cubic SrAu$_{4}$Sb (space group F-43m) was studied in HSE12s, where its DOS near E$_{F}$ (about ±0.4 eV) equals 0.293 states/eV per atom.
Within GAM, α-ThSi2-type LaGe$_{2}$ is found to have a DOS near E$_{F}$ (about ±0.4 eV) of 0.658 states/eV per atom.
orthorhombic Ca$_{10}$InHg$_{5}$ (space group Cmmm) (short dopant–dopant distance) was studied in HSE06 hybrid DFT, where its DOS near E$_{F}$ (about ±0.4 eV) equals 0.696 states/eV per atom.
Within r2SCAN+D3(BJ), a Ta dopant on an In site (7-fold site) in cubic Pd$_{3}$In$_{7}$ (space group Im-3m) (1-in-28 replacement) is found to have a DOS near E$_{F}$ (about ±0.4 eV) of 0.274 states/eV per atom.
A Bi-for-S substitution (site 4 of 4) in WVS2Se2 (space group #1) (on 1 of 8 sublattice sites) was studied in DFT-LDA (remark: doubtful: the cells may differ in a second way, such as a distortion that only some of them made, so their differences needn't come from the stated change), where its DOS near E$_{F}$ (about ±0.4 eV) equals 0.546 states/eV per atom.
SrMg5In6 (space group Cmmm) was studied in DFT (PBEsol), where its DOS near E$_{F}$ (about ±0.4 eV) equals 0.405 states/eV per atom, its G$_{VRH}$ equals 13.78 GPa, its polycrystalline Young's modulus (Hill) equals 37.13 GPa, its ν$_{H}$ equals 0.347, its polycrystalline longitudinal sound velocity equals 3.368 km s⁻¹ and its transverse acoustic velocity v$_{T}$ in polycrystalline form equals 1.630 km s⁻¹.
Within DFT (PBEsol), a Cs dopant on a Rb site in tetragonal Rb$_{2}$NaMgF$_{6}$ (space group I4/mmm) (1-in-6 replacement) is found to have a DOS near E$_{F}$ (about ±0.4 eV) of 1.437 states/eV per atom.
Within HSE06 hybrid DFT, the neutral Sr self-interstitial in hexagonal SrRhAs (space group P6$_{3}$/mmc) (24 atoms per supercell) is found to have a DOS near E$_{F}$ (about ±0.4 eV) of 0.485 states/eV per atom.
Within r2SCAN meta-GGA, Ca substituting for Zr in Zr4Co7Ge6 (space group Im-3m) (1 in 8) (remark: doubtful: the average over energy may be far from the value at the Fermi level itself, and can even change the other way) is found to have a DOS near E$_{F}$ (about ±0.4 eV) of 0.410 states/eV per atom.
Within HSE06 hybrid DFT, PtAu2Zn (space group P4mm) is found to have a DOS near E$_{F}$ (about ±0.4 eV) of 0.236 states/eV per atom, a G$_{VRH}$ of 38.86 GPa, a polycrystalline Young's modulus (Hill) of 107.7 GPa, a stiffness matrix element C11 of 228.5 GPa, a stiffness matrix element C12 of 105.7 GPa and a stiffness matrix element C13 of 143.7 GPa.
A neutral Fe vacancy in LaFeO3 (space group Imma) (40-atom cell) was studied in r2SCAN meta-GGA, where its DOS near E$_{F}$ (about ±0.4 eV) equals 0.211 states/eV per atom, its DOS spin polarization near E$_{F}$ equals -1.16 %, its net μ$_{spin}$ per cell equals 31.5 Bohr magnetons and its maximum site-projected spin moment equals 3.891 Bohr magnetons.
Within r2SCAN meta-GGA, a neutral Zn vacancy (next to 4 Pt and 4 Zn) in La2Pt5Zn5 (space group Pmmm) (24-atom cell) is found to have a DOS near E$_{F}$ (about ±0.4 eV) of 0.428 states/eV per atom.
An In dopant on an Al site (site 2 of 2) in monoclinic Hf$_{4}$Nb$_{2}$Al$_{3}$C$_{3}$ (space group C2/c) (1-in-6 replacement) was studied in r2SCAN meta-GGA, where its DOS near E$_{F}$ (about ±0.4 eV) equals 0.329 states/eV per atom.
Within MS-B86bl, orthorhombic MgCd$_{3}$O$_{4}$ (space group Pmmm) is found to have a DOS near E$_{F}$ (about ±0.4 eV) of 0.117 states/eV per atom.
A neutral C interstitial in Ni6In2BiSb (space group P-6m2) (30-atom cell) was studied in DFT-LDA, where its DOS near E$_{F}$ (about ±0.4 eV) equals 0.583 states/eV per atom.
A La dopant on a Sc site in hexagonal ScHfPd$_{6}$ (space group P6$_{3}$/mmc) (1-in-4 replacement) was studied in DFT (PBEsol), where its DOS near E$_{F}$ (about ±0.4 eV) equals 0.454 states/eV per atom.
Within BEEF-vdW, monoclinic In$_{3}$S$_{4}$ (space group C2/m) is found to have a DOS near E$_{F}$ (about ±0.4 eV) of 0.198 states/eV per atom.
A Fe dopant on a Nb site in trigonal Nb$_{2}$C (space group P-3m1) (1-in-18 replacement) was studied in HSE06 hybrid DFT, where its DOS near E$_{F}$ (about ±0.4 eV) equals 0.297 states/eV per atom.
A vanadium dopant on a Ti site in tetragonal ZrTiFe$_{2}$ (space group P4/mmm) (1-in-8 replacement) was studied in r2SCAN+SOC, where its DOS near E$_{F}$ (about ±0.4 eV) equals 0.669 states/eV per atom.
A neutral H interstitial in La2Ni3AuAs4 (space group P-4m2) (30-atom cell) was studied in HSE06 hybrid DFT, where its DOS near E$_{F}$ (about ±0.4 eV) equals 0.307 states/eV per atom.
Within r2SCAN meta-GGA, a neutral N vacancy (next to 3 Mg and 3 Nb) in rhombohedral Mg$_{4}$ZrNb$_{3}$N$_{8}$ (space group R-3m) (32 atoms per supercell) is found to have a DOS near E$_{F}$ (about ±0.4 eV) of 0.271 states/eV per atom.
Within HSE06 hybrid DFT, a Ga dopant on a Zr site in AlB2-type ZrB$_{2}$ (1-in-8 replacement) is found to have a DOS near E$_{F}$ (about ±0.4 eV) of 0.082 states/eV per atom.
tetragonal Hf$_{2}$IrRhCo$_{2}$Ga$_{2}$ (space group P-4m2) was studied in r2SCAN meta-GGA, where its DOS near E$_{F}$ (about ±0.4 eV) equals 0.271 states/eV per atom, its DOS spin polarization near E$_{F}$ equals 84.45 % and its maximum site-projected spin moment equals 1.232 Bohr magnetons.
Within HSE06 hybrid DFT, W2Mo5C7 (space group P-6m2) is found to have a DOS near E$_{F}$ (about ±0.4 eV) of 0.145 states/eV per atom, a G$_{VRH}$ of 291.6 GPa, a polycrystalline Young's modulus (Hill) of 704.1 GPa, a stiffness matrix element C11 of 725.6 GPa, a stiffness matrix element C12 of 240.7 GPa and a stiffness matrix element C13 of 176.0 GPa.